r2SCAN predicts that the (001) TiVGe surface (No. 62) (16.0 Å film) has a work function of 4.21 eV.
SG4 gives the (110) surface of Sc4Ru3Si (P4/mmm) (9.1 Å film) a work function of 4.08 eV.
GAM gives the (110) AgInSn surface (No. 216) (7.0 Å film) a work function of 4.06 eV.
SG4 predicts that the (100) LaRuIrB<sub>2</sub> surface (No. 119) (3.9 Å film) has a work function of 4.56 eV.